First-principles data

one HF molecule on free-standing graphene with a six-atom hole (one ring) whose 6 rim atoms each carry one H / HSE06-D3(BJ) on r2SCAN+rVV10 geometries (remark: r2SCAN+rVV10 missed its lab check on the few such cases measured) / physisorption energy (negative if bound): -0.171 eV
isolated neutral Sc–Zr atom pair, lowest electronic state located, positive if the negative end points away from Zr / scalar-relativistic r2SCAN / dipole moment at a separation of 2 Å: -1.30 D / dipole moment at a separation of 2.2 Å: -0.18 D